tetragonal (P42/nmc) ZrO2 with Ce on 37.5% of the cation sites, stress-free, one quasi-random Zr20Ce12O64 cell; r2SCAN; shortest edge of the pseudocubic cell 5.224 Å; middle edge of the pseudocubic cell 5.238 Å; longest edge of the pseudocubic cell 5.325 Å
gas-phase dissociative ionization e⁻ + VO(OiPr) → VO⁺ + OiPr + 2 e⁻; CCSD(T)//ωB97X-D3(BJ) (remark: not checked against measurements; some of this molecule's thresholds have a large triples correction); thermochemical threshold energy at 0 K 11.49 eV
short-circuited Pd(001)/BaTiO3(001)/Pd(001) capacitor with a tetragonal P4mm film, 17 cation planes thick, ending in TiO2, fcc Pd strained to fit the film, abrupt single-domain model; spin-polarized r2SCAN+rVV10 on geometries relaxed without spin (remark: the same calculation in HSE06 missed its lab check; carriers spilled into the film in r2SCAN+rVV10, so barriers and fields reflect a pinned band edge, not the interface); electron barrier (interface that the polarization points away from) 0.39 eV; electron barrier (interface that the polarization points toward) -0.26 eV; hole barrier (interface that the polarization points away from) 1.82 eV; hole barrier (interface that the polarization points toward) 2.47 eV
a-InGaZnO (In:Ga:Zn = 1:2:1), O atom (bonded to 1 In and 3 Zn; 3.28 Å from the defect) at an O vacancy holding one H (charge -1; as H on metal; the missing O was bonded to 1 In, 1 Ga and 1 Zn; nearest metals In at 2.0 Å, Zn at 2.1 Å, Ga at 2.6 Å, Ga at 3.2 Å and Zn at 3.5 Å); HSE06 on r2SCAN geometries (remark: such values missed their lab check; a learned potential made the glass; metals trap two of the electrons, and in HSE06 such forms are almost never as stable as charge +1; includes a lasting rearrangement of the glass); quadrupole coupling C_Q of ¹⁷O -1.53 MHz
amorphous HfO2 capacitor with TiN(001) electrodes and 5.2 excess O atoms per nm², Ti atom (bonded to 5 O at 1.86 to 2.17 Å and 1 N at 2.24 Å; 4.7 Å from the defect's centre; 2.2 Å into the amorphous HfO2 from the electrode's outer plane) at F on N's site (in the electrode's outer plane) in a stack; LAK ΔSCF on r2SCAN geometries (remark: atoms' shifts narrowly missed their lab check; one small model of the interface; the stack has a lower, rebuilt form; includes a wider rearrangement of the stack; atoms move off their sites; a final state screened by an electron from the metal, up to 1 eV under the poorly screened one); core-level Ti 2p binding-energy shift (relative to the same atom without the defect) 0.42 eV
cubic Y2O3 (Ia-3), Al on Y's site next to Si on Y's site, charge -1, C1 symmetry; r2SCAN (remark: the structure may be metastable in r2SCAN); bond length Si-O (the shortest at the defect) 1.726 Å; mean distance from Al to 3 O neighbours (for the defect's Al) 1.817 Å; net spin moment 0 μB
a-InGaZnO4 (cooling rate 270 K/ps), H atom (of a hydroxyl; nearest O at 1.000 and 1.62 Å; its O has Zn at 1.98 Å (which has 4 O), Zn at 2.03 Å (4 O), In at 2.31 Å (4 O)) at interstitial H (charge -1; as a hydroxyl; nearest metals Zn at 2.5 Å, Ga at 2.6 Å, Zn at 2.6 Å, Ga at 2.8 Å and In at 2.8 Å); HSE06 on r2SCAN geometries (remark: such values missed their lab check, which had only other elements; a learned potential made the glass; it may ionize in a larger cell; metals trap two of the electrons, and in HSE06 such forms are almost never as stable as charge +1); quadrupole coupling C_Q of ²H 0.191 MHz; field-gradient asymmetry η 0.05
CH3CHCHC* dissociation to CH3CCHC* + H* over Si-terminated HfSi(210) (lattice constants b < c < a); harmonic transition-state theory on RPBE//rev-vdW-DF2; log10 of the forward rate constant in s⁻¹ (200 °C) 0.4; log10 of the forward rate constant in s⁻¹ (300 °C) 2.6; log10 of the forward rate constant in s⁻¹ (400 °C) 4.1; log10 of the backward rate constant in s⁻¹ (300 °C, per site at unit coverages) 6.2
a-InGaZnO (In:Ga:Zn = 2:1:1), Ga atom (neighbours O at 1.82, 1.85 and 1.92 Å; H at 1.61 Å; nearest metal Zn at 2.79 Å; 1.61 Å from the defect) at an O vacancy holding one H (charge +1; as H on metal; the missing O was bonded to 1 Ga and 2 Zn; nearest metals Ga at 1.9 Å, Zn at 2.0 Å, Zn at 2.8 Å, Zn at 3.0 Å and Zn at 3.3 Å); r2SCAN ΔSCF (remark: not checked against measurements; a learned potential made the glass; without the cell's charged background, about 0.2 eV higher per unit of positive charge); core-level Ga 2p binding-energy shift (relative to its element's mean in the defect-free film) 0.60 eV
β-Si3N4 (P63/m), interstitial Zn, charge +2; PBEsol (remark: rough, as an atom is too loosely held to be harmonic); stretching force constant between Zn and N (the 3 nearest N) 1.0 eV/Å²
Ge (Fd-3m), stretched along [100] with all other stress components relaxed to a constant 2 GPa hydrostatic tension, stress and strain in excess of their hydrostatic values; r2SCAN; transverse strain (perpendicular to the load and to [010], at 1% tensile strain) -0.2 %; transverse strain (perpendicular to the load and to [010], at 2.5% tensile strain) -0.5 %; transverse strain (perpendicular to the load and to [010], at 5% tensile strain) -1.0 %; transverse strain (perpendicular to the load and to [010], at 7.5% tensile strain) -1.4 %; transverse strain (perpendicular to the load and to [010], at 10% tensile strain) -1.6 %; transverse strain (perpendicular to the load and to [010], at 12.5% tensile strain) -1.9 %
hydrogen transfer from adsorbed SiH2OCH(CH2N(CH3)2)(CH3) to the Ni(111) surface leaving adsorbed SiHOCH(CH2N(CH3)2)(CH3); rev-vdW-DF2 (remark: not checked against measurements); reaction energy (each species adsorbed separately) -0.42 eV
monoclinic HfO2 (P21/c), Si on Hf's site next to interstitial N, charge 0, spin 1/2, about C1 symmetry; PBEsol on HSE06 geometries (remark: this charge is never the stable one); net spin on all the Hf atoms 0.04 electrons; net spin on all the N atoms 0.64 electrons; net spin on all the O atoms 0.32 electrons; net spin on all the Si atoms 0.00 electrons
a-SiO2 with a surface OH coverage of 4.1 per nm², MoO2Cl2 adsorbed on a full inhibitor layer of pyridine (bound by pyridine → pyridine*; 2.1 per nm²), cell footprint 1.45 nm²; transition-state theory on HSE06-D3(BJ)//r2SCAN+rVV10 (remark: not checked against measurements; one patch of a glass that a learned potential made; the slab has a lower form; with estimated vibrations); Arrhenius activation energy of molecular desorption (400 °C) 1.03 eV; log10 of the rate constant of molecular desorption in s⁻¹ (250 °C) 7.3; log10 of the rate constant of molecular desorption in s⁻¹ (400 °C) 9.6; log10 of the rate constant of molecular desorption in s⁻¹ (550 °C) 11.0
ZrSiO4 glass, reaction Zr-O + H2O → Zr-OH + H-O of one molecule with one Zr-O bond, attack on Zr bonded to 7 O, cleaving one typical 2.12 Å bond to O that links 3 Zr, at 109° and 132° to that bond; r2SCAN+rVV10 (remark: barely checked against measurements; a learned potential made the glass; other bonds change too; probably about 0.2 eV too low, to judge by coupled cluster on molecules; the search is unsure in glasses with a metal; the attacked bond doesn't fully break; includes a lasting rearrangement of the glass); transition-state energy (relative to the free gas and the empty glass) 0.97 eV
reaction CHC(CF3)O* + O* → CC(CF3)O* + OH* on the Rh(111) surface; r2SCAN+rVV10//rev-vdW-DF2 (remark: the same calculation in rev-vdW-DF2 missed its lab check; the slab's lower magnetic state isn't used); activation barrier from the separately adsorbed reactants 1.50 eV